Calculated properties

MoWTe3S, two-dimensional structure by GGA-PBEsol => ΔE_mix vs. isostructural 2D WMoTe4 and 2D WMoS4 -19.41 meV per atom